{"formula": "C16H11AgN4O3", "sg": "P-1", "xc": "r²SCAN + SOC", "magnitude of the valence-band spin splitting [meV]": 0.00, "valence-band spin-splitting constant [eV Å]": 0.00, "spin splitting of the conduction band [meV]": 0.00, "conduction band spin splitting parameter αc [eV Å]": 0.00}
{"formula": "Cu₂CdSiSeS₃", "sg": "Cm", "xc": "r²SCAN + SOC", "magnitude of the valence-band spin splitting [meV]": 1, "valence-band spin-splitting constant [eV Å]": 0.09, "spin splitting of the conduction band [meV]": 1, "conduction band spin splitting parameter αc [eV Å]": 0.12}
{"formula": "aluminum metaphosphate", "sg": "Cc", "xc": "r²SCAN + SOC", "magnitude of the valence-band spin splitting [meV]": 0.00, "spin splitting of the conduction band [meV]": 0.00}
{"formula": "SrCa2O3", "sg": "P-3m1", "xc": "r²SCAN + SOC", "magnitude of the valence-band spin splitting [meV]": 0.00, "valence-band spin-splitting constant [eV Å]": 0.00, "spin splitting of the conduction band [meV]": 0.00, "conduction band spin splitting parameter αc [eV Å]": 0.00}
{"formula": "C₂₂H₂₀N₄O₆", "sg": "P1̄", "xc": "r²SCAN + SOC", "magnitude of the valence-band spin splitting [meV]": 0.00, "valence-band spin-splitting constant [eV Å]": 0.00, "spin splitting of the conduction band [meV]": 0.00, "conduction band spin splitting parameter αc [eV Å]": 0.00}
{"formula": "Ca3Ta2O8", "sg": "C2/c", "xc": "r²SCAN + SOC", "magnitude of the valence-band spin splitting [meV]": 0.00, "valence-band spin-splitting constant [eV Å]": 0.00, "spin splitting of the conduction band [meV]": 0.00, "conduction band spin splitting parameter αc [eV Å]": 0.00}
{"formula": "KCdICl₂", "sg": "Cmcm", "xc": "r²SCAN + SOC", "magnitude of the valence-band spin splitting [meV]": 0.00, "valence-band spin-splitting constant [eV Å]": 0.00, "spin splitting of the conduction band [meV]": 0.00, "conduction band spin splitting parameter αc [eV Å]": 0.00}
{"formula": "C₁₇H₁₉IrOS", "sg": "P1̄", "xc": "r²SCAN + SOC", "magnitude of the valence-band spin splitting [meV]": 0.00, "valence-band spin-splitting constant [eV Å]": 0.00, "spin splitting of the conduction band [meV]": 0.00, "conduction band spin splitting parameter αc [eV Å]": 0.00}
{"formula": "C₁₄H₁₃BrN₂O₂S", "sg": "P1̄", "xc": "r²SCAN + SOC", "magnitude of the valence-band spin splitting [meV]": 0.00, "valence-band spin-splitting constant [eV Å]": 0.00, "spin splitting of the conduction band [meV]": 0.00, "conduction band spin splitting parameter αc [eV Å]": 0.00}
{"formula": "Tl₂Cu₂TiTe₄", "sg": "C222", "xc": "r²SCAN + SOC", "magnitude of the valence-band spin splitting [meV]": 61, "valence-band spin-splitting constant [eV Å]": 0.47, "spin splitting of the conduction band [meV]": 280}
{"formula": "TlPdBr₃", "sg": "C2/c", "xc": "r²SCAN + SOC", "magnitude of the valence-band spin splitting [meV]": 0.00, "valence-band spin-splitting constant [eV Å]": 0.00, "spin splitting of the conduction band [meV]": 0.00, "conduction band spin splitting parameter αc [eV Å]": 0.00}
{"formula": "RbAgBrCl", "sg": "Cmcm", "xc": "r²SCAN + SOC", "magnitude of the valence-band spin splitting [meV]": 0.00, "valence-band spin-splitting constant [eV Å]": 0.00, "spin splitting of the conduction band [meV]": 0.00, "conduction band spin splitting parameter αc [eV Å]": 0.00}
{"formula": "Ag₂ZnPdF₆", "sg": "P2₁/c", "xc": "r²SCAN + SOC", "magnitude of the valence-band spin splitting [meV]": 0.00, "valence-band spin-splitting constant [eV Å]": 0.00, "spin splitting of the conduction band [meV]": 0.00, "conduction band spin splitting parameter αc [eV Å]": 0.00}
{"formula": "aluminum fluoride", "sg": "Im3̄", "xc": "r²SCAN + SOC", "magnitude of the valence-band spin splitting [meV]": 0.00, "valence-band spin-splitting constant [eV Å]": 0.00, "spin splitting of the conduction band [meV]": 0.00, "conduction band spin splitting parameter αc [eV Å]": 0.00}
{"formula": "C₃H₃N₅O₄", "sg": "P2₁/c", "xc": "r²SCAN + SOC", "magnitude of the valence-band spin splitting [meV]": 0.00, "valence-band spin-splitting constant [eV Å]": 0.00, "spin splitting of the conduction band [meV]": 0.00, "conduction band spin splitting parameter αc [eV Å]": 0.00}
{"formula": "C₃₈H₂₂Br₂N₂O₆Zn", "sg": "P1̄", "xc": "r²SCAN + SOC", "magnitude of the valence-band spin splitting [meV]": 0.00, "valence-band spin-splitting constant [eV Å]": 0.00, "spin splitting of the conduction band [meV]": 0.00, "conduction band spin splitting parameter αc [eV Å]": 0.00}
{"formula": "AlGeS", "sg": "R-3m", "xc": "r²SCAN + SOC", "magnitude of the valence-band spin splitting [meV]": 0.00, "valence-band spin-splitting constant [eV Å]": 0.00, "spin splitting of the conduction band [meV]": 0.00, "conduction band spin splitting parameter αc [eV Å]": 0.00}
{"formula": "K₂Pd₃S₄", "sg": "Fddd", "xc": "r²SCAN + SOC", "magnitude of the valence-band spin splitting [meV]": 0.00, "valence-band spin-splitting constant [eV Å]": 0.00, "spin splitting of the conduction band [meV]": 0.00, "conduction band spin splitting parameter αc [eV Å]": 0.00}
{"formula": "C₁₅H₁₂N₂OS", "sg": "P1̄", "xc": "r²SCAN + SOC", "magnitude of the valence-band spin splitting [meV]": 0.00, "valence-band spin-splitting constant [eV Å]": 0.00, "spin splitting of the conduction band [meV]": 0.00, "conduction band spin splitting parameter αc [eV Å]": 0.00}
{"formula": "ordered K₀.₇₅Na₀.₂₅Se", "sg": "Immm", "xc": "r²SCAN + SOC", "magnitude of the valence-band spin splitting [meV]": 0.00, "valence-band spin-splitting constant [eV Å]": 0.00, "spin splitting of the conduction band [meV]": 0.00, "conduction band spin splitting parameter αc [eV Å]": 0.00}
{"formula": "NaLaIn2Br6", "sg": "R3", "xc": "r²SCAN + SOC", "magnitude of the valence-band spin splitting [meV]": 6, "spin splitting of the conduction band [meV]": 22}
{"formula": "CaS₃O₁₀", "sg": "P2₁/c", "xc": "r²SCAN + SOC", "magnitude of the valence-band spin splitting [meV]": 0.00, "valence-band spin-splitting constant [eV Å]": 0.00, "spin splitting of the conduction band [meV]": 0.00, "conduction band spin splitting parameter αc [eV Å]": 0.00}
{"formula": "C2I2F4", "sg": "P21/c", "xc": "r²SCAN + SOC", "magnitude of the valence-band spin splitting [meV]": 0.00, "valence-band spin-splitting constant [eV Å]": 0.00, "spin splitting of the conduction band [meV]": 0.00, "conduction band spin splitting parameter αc [eV Å]": 0.00}
{"formula": "AgBi(SeO₄)₂", "sg": "I4̄", "xc": "r²SCAN + SOC", "magnitude of the valence-band spin splitting [meV]": 34, "spin splitting of the conduction band [meV]": 750}
{"formula": "KAs₂", "sg": "C2/m", "xc": "r²SCAN + SOC", "magnitude of the valence-band spin splitting [meV]": 0.00, "valence-band spin-splitting constant [eV Å]": 0.00, "spin splitting of the conduction band [meV]": 0.00, "conduction band spin splitting parameter αc [eV Å]": 0.00}
{"formula": "Rb₂HPO₄", "sg": "P2₁", "xc": "r²SCAN + SOC", "magnitude of the valence-band spin splitting [meV]": 0.00, "spin splitting of the conduction band [meV]": 0.00}
{"formula": "K₂LiSbBr₆", "sg": "R3̄", "xc": "r²SCAN + SOC", "magnitude of the valence-band spin splitting [meV]": 0.00, "valence-band spin-splitting constant [eV Å]": 0.00, "spin splitting of the conduction band [meV]": 0.00, "conduction band spin splitting parameter αc [eV Å]": 0.00}
{"formula": "C₉H₁₅NO₇", "sg": "P2₁", "xc": "r²SCAN + SOC", "magnitude of the valence-band spin splitting [meV]": 0.00, "spin splitting of the conduction band [meV]": 0.00}
{"formula": "RbAuF₆", "sg": "R3̄", "xc": "r²SCAN + SOC", "magnitude of the valence-band spin splitting [meV]": 0.00, "valence-band spin-splitting constant [eV Å]": 0.00, "spin splitting of the conduction band [meV]": 0.00, "conduction band spin splitting parameter αc [eV Å]": 0.00}
{"formula": "Rb₂Cd₂PoO₆", "sg": "C2/m", "xc": "r²SCAN + SOC", "magnitude of the valence-band spin splitting [meV]": 0.00, "valence-band spin-splitting constant [eV Å]": 0.00, "spin splitting of the conduction band [meV]": 0.00, "conduction band spin splitting parameter αc [eV Å]": 0.00}
{"formula": "TeO3", "sg": "Pnna", "xc": "r²SCAN + SOC", "magnitude of the valence-band spin splitting [meV]": 0.00, "valence-band spin-splitting constant [eV Å]": 0.00, "spin splitting of the conduction band [meV]": 0.00, "conduction band spin splitting parameter αc [eV Å]": 0.00}
{"formula": "KNaAgBr3", "sg": "P21/m", "xc": "r²SCAN + SOC", "magnitude of the valence-band spin splitting [meV]": 0.00, "valence-band spin-splitting constant [eV Å]": 0.00, "spin splitting of the conduction band [meV]": 0.00, "conduction band spin splitting parameter αc [eV Å]": 0.00}